Simulation summary

ordered Mg0.5Cd0.25Zn0.25Te in P-4m2 (under biaxial strain of +3% in the (110) plane) was studied in DFT-r2SCAN, where its ε(0) equals 9.2. Within PBEsol+DMFT, MnFe2Co in I4/mmm is found to have a highest long-lived on-site d-electron moment in the paramagnetic (PM) phase of 1.179 μB, a highest instantaneous on-site magnetic moment of the d electrons of 2.369 μB and a mass enhancement m*/m of 2.216.